{"compound": "gamma-Ca2SiO4", "space_group": "Pnma", "method": "PBE0", "net magnetization [μB/atom]": 0.00}
{"compound": "MoSeS (molybdenum sulfide selenide)", "space_group": "P-3m1", "method": "r2SCAN+rVV10", "net magnetization [μB/atom]": 0.00}
{"compound": "Ag5 Bi1 Cs12 Cu1 Ta5 Te24", "space_group": "F222", "method": "r2SCAN", "net magnetization [μB/atom]": 0.00}
{"compound": "moganite (silica)", "method": "PBEsol", "net magnetization [μB/atom]": 0.00}
{"compound": "Ge1 Li1 O4 Rh1", "space_group": "P4122", "method": "HSE06", "net magnetization [μB/atom]": 0.00}
{"compound": "scandium cobalt silicide Sc3CoSi2", "space_group": "Pnma", "method": "r2SCAN", "remark": "the magnetic order is undecided", "net magnetization [μB/atom]": 0.03}
{"compound": "AlO2H", "space_group": "P63/mmc", "method": "r2SCAN", "net magnetization [μB/atom]": 0.00}
{"compound": "Gd1 Li1 N4 Si2", "space_group": "I-4", "method": "HSE06", "remark": "the magnetic order is undecided", "net magnetization [μB/atom]": 0.88}